Mg16TaAl12 (I-43m) by r²SCAN -> L* 92, CIE a* -1, CIELAB b* 1, colour coordinate C* (CIELAB) 1
Ni3Zn4 (R-3m) by r²SCAN -> interband contribution to ε2 at 0.5 eV 81, interband contribution to ε2 at 0.75 eV 24, interband contribution to ε2 at 1 eV 28, interband contribution to ε2 at 1.25 eV 25, interband contribution to ε2 at 1.5 eV 16, interband contribution to ε2 at 2 eV 12
Ti2Au3Zn (P-3m1) by r²SCAN -> Ti 3d orbital occupancy per atom 3.0, occupied Ti 3d band centre relative to EF -1.92 eV, Au 5d orbital occupancy per atom 9.6, occupied Au 5d band centre relative to EF -5.26 eV, Zn 3d orbital occupancy per atom 10, occupied Zn 3d band centre relative to EF -7.68 eV
Cs2RbHgCl5 (Cmc21) by r2SCAN+rVV10 -> ΔEf -1.83 eV atom⁻¹